r²SCAN predicts that CdIn2GeN4 (I-42m) has a pressure coefficient of the highest-frequency mode of 6.4 cm-1/GPa, a Grueneisen coefficient of the highest-lying vibrational mode of 1.35, a lowest mode Grüneisen constant from 50 cm-1 upwards of 0.0 and a B0 of 150 GPa.

r²SCAN gives Hf6CoGa2 (No. 189) a pressure coefficient of the highest-frequency mode of 1.9 cm-1/GPa, a Grueneisen coefficient of the highest-lying vibrational mode of 1.09, a lowest mode Grüneisen constant from 50 cm-1 upwards of 0.5 and a B0 of 127 GPa.

r²SCAN predicts that Zr6Pd7Al16 (No. 225) has a pressure coefficient of the highest-frequency mode of 4.3 cm-1/GPa, a Grueneisen coefficient of the highest-lying vibrational mode of 1.60, a lowest mode Grüneisen constant from 50 cm-1 upwards of 1.34 and a B0 of 141 GPa.

r²SCAN predicts that CaMgAg (No. 62) has a pressure coefficient of the highest-frequency mode of 7.8 cm-1/GPa, a Grueneisen coefficient of the highest-lying vibrational mode of 1.46, a lowest mode Grüneisen constant from 50 cm-1 upwards of 0.9 and a B0 of 42 GPa.

r²SCAN predicts that T2-MgAl2C2 has a pressure coefficient of the highest-frequency mode of 5.3 cm-1/GPa, a Grueneisen coefficient of the highest-lying vibrational mode of 1.12, a lowest mode Grüneisen constant from 50 cm-1 upwards of 0.68 and a B0 of 140 GPa.

r²SCAN predicts that Ruddlesden-Popper Sr2TiO4 has a pressure coefficient of the highest-frequency mode of 4.6 cm-1/GPa, a Grueneisen coefficient of the highest-lying vibrational mode of 1.14, a lowest mode Grüneisen constant from 50 cm-1 upwards of 0.3 and a B0 of 139 GPa.

r²SCAN gives skutterudite RhSb3 a pressure coefficient of the highest-frequency mode of 5.0 cm-1/GPa, a Grueneisen coefficient of the highest-lying vibrational mode of 2.14, a lowest mode Grüneisen constant from 50 cm-1 upwards of 0.0 and a B0 of 97 GPa. Measurements on it find a bulk modulus of 95 GPa (skutterudite).

r²SCAN predicts that LaIr2B2 (No. 70) has a pressure coefficient of the highest-frequency mode of 6.8 cm-1/GPa, a Grueneisen coefficient of the highest-lying vibrational mode of 1.69, a lowest mode Grüneisen constant from 50 cm-1 upwards of 0.66 and a B0 of 196 GPa.

r2SCAN+U gives Fe2(SeO3)3 (P63/m) a pressure coefficient of the highest-frequency mode of 2.3 cm-1/GPa, a Grueneisen coefficient of the highest-lying vibrational mode of 0.07, a lowest mode Grüneisen constant from 50 cm-1 upwards of -0.1 and a B0 of 29 GPa.

r2SCAN+U gives NiPt2O6 (No. 162) a pressure coefficient of the highest-frequency mode of 4.7 cm-1/GPa, a Grueneisen coefficient of the highest-lying vibrational mode of 1.11, a lowest mode Grüneisen constant from 50 cm-1 upwards of 0.12 and a B0 of 156 GPa.

r²SCAN gives Ti3NbC4 (No. 65) a pressure coefficient of the highest-frequency mode of 3.2 cm-1/GPa, a Grueneisen coefficient of the highest-lying vibrational mode of 1.16, a lowest mode Grüneisen constant from 50 cm-1 upwards of 1.1 and a B0 of 275 GPa.

r2SCAN+rVV10 predicts that CuHg2GaTe4 (No. 121) has a pressure coefficient of the highest-frequency mode of 6.7 cm-1/GPa, a Grueneisen coefficient of the highest-lying vibrational mode of 1.71, a lowest mode Grüneisen constant from 50 cm-1 upwards of -0.6 and a B0 of 49 GPa.

r²SCAN gives BaTaO3 (No. 221) a pressure coefficient of the highest-frequency mode of 7.2 cm-1/GPa, a Grueneisen coefficient of the highest-lying vibrational mode of 2.54, a lowest mode Grüneisen constant from 50 cm-1 upwards of 0.58 and a B0 of 195 GPa.

r2SCAN+rVV10 predicts that SnGeOF2 (C2/m) has a pressure coefficient of the highest-frequency mode of 8.1 cm-1/GPa, a Grueneisen coefficient of the highest-lying vibrational mode of 0.23, a lowest mode Grüneisen constant from 50 cm-1 upwards of -0.46 and a B0 of 19 GPa.

r2SCAN+U predicts that GdTiO3 (Pnma) has a pressure coefficient of the highest-frequency mode of 4.5 cm-1/GPa, a Grueneisen coefficient of the highest-lying vibrational mode of 1.33, a lowest mode Grüneisen constant from 50 cm-1 upwards of 0.51 and a B0 of 188 GPa.

r²SCAN predicts that Nb4CoP (No. 124) has a pressure coefficient of the highest-frequency mode of 3.6 cm-1/GPa, a Grueneisen coefficient of the highest-lying vibrational mode of 2.10, a lowest mode Grüneisen constant from 50 cm-1 upwards of 0.9 and a B0 of 204 GPa.